Calculated properties

formula	system	method	remark	result
a-InGaZnO<sub>4</sub> (cooling rate 3 K/ps)	In atom (neighbours O at 2.09, 2.09, 2.13, 2.14 and 2.21 Å; nearest metal Ga at 3.04 Å; 5.07 Å from the defect) at an O vacancy (charge +1; the missing O was bonded to 3 In and 1 Zn; nearest metals In at 2.1 Å, Zn at 2.2 Å, In at 2.6 Å, In at 3.1 Å and In at 3.3 Å)	HSE06 on r²SCAN geometries	a learned potential made the glass; it may ionize in a larger cell; this form is never the stable one in HSE06	net s spin on the atom (in its PAW sphere) 0.010 electrons; net p spin on the atom (in its PAW sphere) 0.003 electrons; net d spin on the atom (in its PAW sphere) 0.001 electrons
In-Ga-Zn oxide (amorphous, 1:2:1 metal atomic ratio)	Zn atom (neighbours O at 1.99, 2.05, 2.06 and 2.08 Å; H at 1.60 Å; nearest metal Ga at 2.79 Å; 1.6 Å from the defect) at interstitial H (charge 0; as H on metal; nearest metals Zn at 1.6 Å, Ga at 2.6 Å, Zn at 3.2 Å, Ga at 3.4 Å and In at 3.4 Å)	HSE06 on r²SCAN geometries	a learned potential made the glass; the structure isn't a minimum in HSE06; this form is never the stable one in HSE06	net s spin on the atom (in its PAW sphere) -0.007 electrons; net p spin on the atom (in its PAW sphere) 0.030 electrons; net d spin on the atom (in its PAW sphere) 0.093 electrons
amorphous gallium zinc oxide with an atomic Ga:Zn ratio of 2:1	Ga atom (neighbours O at 1.80, 1.81, 1.83 and 1.89 Å; nearest metal Zn at 3.00 Å; 4.66 Å from the defect) at an O vacancy holding one H (charge 0; as H on metal; the missing O was bonded to 3 Ga; nearest metals Ga at 1.6 Å, Ga at 2.1 Å, Ga at 2.1 Å, Zn at 3.4 Å and Ga at 3.5 Å)	LAK on r²SCAN geometries	a learned potential made the glass; this form is never the stable one in HSE06	net s spin on the atom (in its PAW sphere) 0.003 electrons; net p spin on the atom (in its PAW sphere) 0.005 electrons; net d spin on the atom (in its PAW sphere) 0.001 electrons
In-Ga-Zn oxide (amorphous, 1:1:2 metal atomic ratio)	O atom (neighbours Zn at 1.94 Å (which has 3 O), Zn at 1.99 Å (3 O), In at 2.25 Å (6 O), In at 2.26 Å (5 O); 2.8 Å from the defect) at an O vacancy (charge +1; the missing O was bonded to 1 In, 1 Ga and 2 Zn; nearest metals Zn at 1.7 Å, Zn at 2.0 Å, In at 2.3 Å, Ga at 2.9 Å and Ga at 3.7 Å)	LAK on r²SCAN geometries	a learned potential made the glass; this form is never the stable one in HSE06	net s spin on the atom (in its PAW sphere) 0.006 electrons; net p spin on the atom (in its PAW sphere) 0.056 electrons
In-Ga-Zn oxide (amorphous, 2:1:3 metal atomic ratio)	In atom (neighbours O at 2.07, 2.18, 2.19, 2.19, 2.32 and 2.52 Å; nearest metal Zn at 2.98 Å; 4.1 Å from the defect) at an O vacancy (charge +1; the missing O was bonded to 1 Ga and 2 Zn; nearest metals Ga at 1.7 Å, Zn at 2.0 Å, Zn at 2.1 Å, Zn at 3.0 Å and Ga at 3.5 Å)	HSE06 on r²SCAN geometries	a learned potential made the glass; this form is never the stable one in HSE06	net s spin on the atom (in its PAW sphere) 0.002 electrons; net p spin on the atom (in its PAW sphere) 0.001 electrons; net d spin on the atom (in its PAW sphere) 0.000 electrons
amorphous gallium zinc oxide with an atomic Ga:Zn ratio of 1:1	O atom (neighbours Ga at 1.86 Å (which has 4 O), Ga at 1.91 Å (4 O), Zn at 1.97 Å (3 O); 2.43 Å from the defect) at an O vacancy (charge +1; the missing O was bonded to 1 Ga and 3 Zn; nearest metals Zn at 1.9 Å, Zn at 1.9 Å, Ga at 2.0 Å, Zn at 2.1 Å and Zn at 3.7 Å)	HSE06 on r²SCAN geometries	a learned potential made the glass; this form is never the stable one in HSE06	net s spin on the atom (in its PAW sphere) 0.010 electrons; net p spin on the atom (in its PAW sphere) 0.045 electrons
amorphous In-Ga-Zn oxide (In:Ga:Zn = 1:1:4)	Zn atom (neighbours O at 1.99, 2.00, 2.01 and 2.04 Å; H at 1.70 Å; nearest metal Zn at 3.02 Å; 1.7 Å from the defect) at interstitial H (charge 0; as H on metal; nearest metals Zn at 1.7 Å, Zn at 1.7 Å, Zn at 3.3 Å, Ga at 3.4 Å and In at 3.5 Å)	LAK on r²SCAN geometries	a learned potential made the glass; the structure isn't a minimum in HSE06; this form is never the stable one in HSE06	net s spin on the atom (in its PAW sphere) -0.011 electrons; net p spin on the atom (in its PAW sphere) -0.005 electrons; net d spin on the atom (in its PAW sphere) 0.090 electrons
In-Ga-Zn oxide (amorphous, 3:2:1 metal atomic ratio)	In atom (neighbours O at 2.04, 2.06, 2.07 and 2.07 Å; nearest metal Ga at 3.27 Å; 5.02 Å from the defect) at an O vacancy (charge +1; the missing O was bonded to 1 In, 1 Ga and 1 Zn; nearest metals Ga at 1.9 Å, Zn at 2.5 Å, In at 2.6 Å, In at 3.1 Å and Ga at 3.4 Å)	DFT (r2SCAN)	a learned potential made the glass; it may ionize in a larger cell; this form is never the stable one in HSE06	net s spin on the atom (in its PAW sphere) 0.006 electrons; net p spin on the atom (in its PAW sphere) 0.002 electrons; net d spin on the atom (in its PAW sphere) 0.001 electrons
In-Ga-Zn oxide (amorphous, 1:3:6 metal atomic ratio)	Ga atom (neighbours O at 1.81, 1.84 and 1.90 Å; nearest metal Ga at 2.73 Å; 1.64 Å from the defect) with the most spin in its sphere at an O vacancy (charge +1; the missing O was bonded to 2 Ga and 1 Zn; nearest metals Ga at 1.6 Å, Ga at 1.8 Å, Zn at 2.5 Å, Ga at 3.4 Å and Zn at 3.5 Å)	LAK on r²SCAN geometries	a learned potential made the glass; this form is never the stable one in HSE06	net s spin on the atom (in its PAW sphere) 0.051 electrons; net p spin on the atom (in its PAW sphere) 0.088 electrons; net d spin on the atom (in its PAW sphere) 0.012 electrons
In-Ga-Zn oxide (amorphous, 3:1:1 metal atomic ratio)	In atom (neighbours O at 2.10, 2.18, 2.20 and 2.21 Å; nearest metal In at 3.09 Å; 1.87 Å from the defect) with the most spin in its sphere at an O vacancy (charge +1; the missing O was bonded to 3 In; nearest metals In at 1.9 Å, In at 2.1 Å, In at 2.7 Å, Zn at 3.2 Å and In at 3.6 Å)	LAK on r²SCAN geometries	a learned potential made the glass; this form is never the stable one in HSE06	net s spin on the atom (in its PAW sphere) 0.074 electrons; net p spin on the atom (in its PAW sphere) 0.081 electrons; net d spin on the atom (in its PAW sphere) 0.005 electrons
In-Ga-Zn oxide (amorphous, 2:1:2 metal atomic ratio)	In atom (neighbours O at 2.09, 2.12, 2.20, 2.21 and 2.25 Å; nearest metal In at 3.09 Å; 2.49 Å from the defect) at an O vacancy holding two H (charge +1; as two H on metals; the missing O was bonded to 3 In and 1 Zn; nearest metals In at 2.0 Å, Zn at 2.1 Å, In at 2.3 Å, In at 2.5 Å and Zn at 3.6 Å)	HSE06 on r²SCAN geometries	a learned potential made the glass; the structure isn't a minimum in HSE06; this form is never the stable one in HSE06	net s spin on the atom (in its PAW sphere) -0.003 electrons; net p spin on the atom (in its PAW sphere) -0.001 electrons; net d spin on the atom (in its PAW sphere) 0.002 electrons
amorphous Ga2O3	Ga atom (neighbours O at 1.90, 1.94, 1.95, 1.97, 1.99 and 2.21 Å; nearest metal Ga at 2.94 Å; 4.88 Å from the defect) at an O vacancy (charge +1; the missing O was bonded to 3 Ga; nearest metals Ga at 1.9 Å, Ga at 2.0 Å, Ga at 2.2 Å, Ga at 3.1 Å and Ga at 3.3 Å)	LAK on r²SCAN geometries	a learned potential made the glass; this form is never the stable one in HSE06	net s spin on the atom (in its PAW sphere) 0.003 electrons; net p spin on the atom (in its PAW sphere) 0.002 electrons; net d spin on the atom (in its PAW sphere) 0.001 electrons
amorphous indium gallium oxide with an atomic In:Ga ratio of 1:2	In atom (neighbours O at 2.12, 2.14, 2.18, 2.21, 2.26 and 2.57 Å; nearest metal Ga at 3.22 Å; 5.01 Å from the defect) at an O vacancy holding one H (charge 0; as H on metal; the missing O was bonded to 2 In and 1 Ga; nearest metals In at 1.8 Å, Ga at 1.9 Å, In at 2.4 Å, Ga at 3.2 Å and Ga at 3.3 Å)	DFT (r2SCAN)	a learned potential made the glass; it may ionize in a larger cell; this form is never the stable one in HSE06	net s spin on the atom (in its PAW sphere) 0.003 electrons; net p spin on the atom (in its PAW sphere) 0.000 electrons; net d spin on the atom (in its PAW sphere) 0.000 electrons
amorphous indium zinc oxide with an atomic In:Zn ratio of 1:1	In atom (neighbours O at 2.14, 2.17, 2.19, 2.21, 2.22 and 2.35 Å; nearest metal Zn at 2.91 Å; 4.28 Å from the defect) at interstitial H (charge 0; as H on metal; nearest metals Zn at 1.7 Å, In at 2.1 Å, In at 2.4 Å, In at 3.0 Å and In at 3.3 Å)	HSE06 on r²SCAN geometries	a learned potential made the glass; the structure isn't a minimum in HSE06; this form is never the stable one in HSE06	net s spin on the atom (in its PAW sphere) -0.002 electrons; net p spin on the atom (in its PAW sphere) 0.001 electrons; net d spin on the atom (in its PAW sphere) 0.001 electrons
amorphous indium gallium oxide with an atomic In:Ga ratio of 3:1	O atom (neighbours Ga at 1.81 Å (which has 3 O), Ga at 1.90 Å (5 O), In at 2.28 Å (6 O); 2.92 Å from the defect) at an O vacancy (charge +1; the missing O was bonded to 2 In and 1 Ga; nearest metals Ga at 2.0 Å, In at 2.3 Å, In at 2.4 Å, Ga at 2.9 Å and In at 3.5 Å)	HSE06 on r²SCAN geometries	a learned potential made the glass; it may ionize in a larger cell; this form is never the stable one in HSE06	net s spin on the atom (in its PAW sphere) 0.005 electrons; net p spin on the atom (in its PAW sphere) 0.027 electrons
amorphous In-Ga oxide (In:Ga = 1:5)	In atom (neighbours O at 2.08, 2.12, 2.14, 2.23 and 2.25 Å; nearest metal Ga at 3.09 Å; 5.1 Å from the defect) at an O vacancy (charge +1; the missing O was bonded to 3 Ga; nearest metals Ga at 1.8 Å, Ga at 2.2 Å, Ga at 2.2 Å, Ga at 2.7 Å and Ga at 3.4 Å)	DFT (r2SCAN)	a learned potential made the glass; this form is never the stable one in HSE06	net s spin on the atom (in its PAW sphere) 0.003 electrons; net p spin on the atom (in its PAW sphere) 0.000 electrons; net d spin on the atom (in its PAW sphere) 0.001 electrons
amorphous In-Ga-Zn oxide (In:Ga:Zn = 1:4:1)	In atom (neighbours O at 2.14, 2.15, 2.16, 2.22 and 2.23 Å; nearest metal Ga at 3.00 Å; 4.3 Å from the defect) at an O vacancy (charge +1; the missing O was bonded to 1 In and 2 Ga; nearest metals In at 1.2 Å, Ga at 2.6 Å, Ga at 3.1 Å, Ga at 3.3 Å and Zn at 3.4 Å)	HSE06 on r²SCAN geometries	a learned potential made the glass; this form is never the stable one in HSE06	net s spin on the atom (in its PAW sphere) 0.002 electrons; net p spin on the atom (in its PAW sphere) 0.000 electrons; net d spin on the atom (in its PAW sphere) 0.000 electrons
amorphous In-Zn oxide (In:Zn = 2:1)	In atom (neighbours O at 2.08, 2.18, 2.22, 2.26 and 2.28 Å; nearest metal In at 3.01 Å; 1.88 Å from the defect) at an O vacancy (charge +1; the missing O was bonded to 3 In; nearest metals In at 1.5 Å, In at 1.9 Å, In at 3.4 Å, Zn at 3.5 Å and In at 3.5 Å)	LAK on r²SCAN geometries	a learned potential made the glass; it may ionize in a larger cell; this form is never the stable one in HSE06	net s spin on the atom (in its PAW sphere) 0.028 electrons; net p spin on the atom (in its PAW sphere) 0.035 electrons; net d spin on the atom (in its PAW sphere) 0.012 electrons
amorphous In-Ga-Zn oxide (In:Ga:Zn = 2:1:1)	O atom (neighbours Zn at 1.95 Å (which has 4 O), In at 2.27 Å (4 O), In at 2.30 Å (6 O), In at 2.35 Å (6 O); 3.31 Å from the defect) at an O vacancy (charge +1; the missing O was bonded to 2 In and 1 Ga; nearest metals In at 2.0 Å, In at 2.1 Å, Ga at 2.8 Å, Zn at 3.7 Å and Ga at 3.8 Å)	HSE06 on r²SCAN geometries	a learned potential made the glass; this form is never the stable one in HSE06	net s spin on the atom (in its PAW sphere) 0.005 electrons; net p spin on the atom (in its PAW sphere) 0.051 electrons
amorphous gallium zinc oxide with an atomic Ga:Zn ratio of 1:5	O atom (neighbours Ga at 1.87 Å (which has 4 O), Zn at 1.90 Å (3 O), Zn at 2.01 Å (5 O), Zn at 2.20 Å (5 O); 3.04 Å from the defect) at an O vacancy (charge +1; the missing O was bonded to 4 Zn; nearest metals Zn at 1.8 Å, Zn at 1.9 Å, Zn at 2.0 Å, Zn at 2.4 Å and Zn at 3.1 Å)	DFT (r2SCAN)	a learned potential made the glass; this form is never the stable one in HSE06	net s spin on the atom (in its PAW sphere) 0.004 electrons; net p spin on the atom (in its PAW sphere) 0.051 electrons
In-Ga-Zn oxide (amorphous, 1:3:2 metal atomic ratio)	Zn atom (neighbours O at 1.87, 1.91 and 2.07 Å; nearest metal In at 2.93 Å; 2.19 Å from the defect) at an O vacancy (charge +1; the missing O was bonded to 2 In, 1 Ga and 1 Zn; nearest metals In at 2.1 Å, Zn at 2.2 Å, In at 2.4 Å, Ga at 3.0 Å and Zn at 3.1 Å)	HSE06 on r²SCAN geometries	a learned potential made the glass; this form is never the stable one in HSE06	net s spin on the atom (in its PAW sphere) 0.040 electrons; net p spin on the atom (in its PAW sphere) 0.038 electrons; net d spin on the atom (in its PAW sphere) 0.007 electrons
amorphous indium zinc oxide with an atomic In:Zn ratio of 5:1	O atom (neighbours Zn at 1.94 Å (which has 4 O), Zn at 2.14 Å (5 O), In at 2.16 Å (6 O), In at 2.17 Å (4 O); 3.04 Å from the defect) at an O vacancy (charge +1; the missing O was bonded to 4 In; nearest metals In at 1.9 Å, In at 2.1 Å, In at 2.4 Å, In at 2.9 Å and In at 3.7 Å)	LAK on r²SCAN geometries	a learned potential made the glass; it may ionize in a larger cell; this form is never the stable one in HSE06	net s spin on the atom (in its PAW sphere) 0.005 electrons; net p spin on the atom (in its PAW sphere) 0.058 electrons